DFT results

Q: What does r²SCAN give for magnesium (space group R-3m, rhombohedral)?
A: The interband ε2 (0.5 eV) is 9.2, the interband ε2 (0.75 eV) is 131, the interband ε2 (1 eV) is 121, the interband ε2 (1.25 eV) is 37, the interband ε2 (1.5 eV) is 18 and the interband ε2 (2 eV) is 6.2.

Task: estimate the r²SCAN result for Ba2Ag3Ga5 (space group P-4m2).
Answer: interband ε2 (3 eV) 11 and interband ε2 (5 eV) 5.6